- KLiGeF6 (space group P312): r2SCAN+rVV10 formation energy -3.01 eV/atom
- Cs2Ag2HfS4 (space group C222): full matrix elements in PBEsol, on HSE06's bands electron mobility from full matrix elements 38 cm²/(V s), hole mobility from full matrix elements 8 cm²/(V s)
- Ba2Bi2O2Te3 (space group C2/m), gap: HSE06, wavelength: 1550, thickness: 500: an independent-particle absorption spectrum (r2SCAN, shifted to HSE06's gap) calculated height of the onset of absorption above the band gap 0.18 eV, refractive index at 1550 nm 3.37, birefringence at 1550 nm 1.384
- GdAgSn (space group P63mc): r2SCAN density 8.78 g/cm³, energy above competing phases -78 meV/atom, cohesive energy 4.02 eV/atom, states at Fermi level 0.12 per eV per atom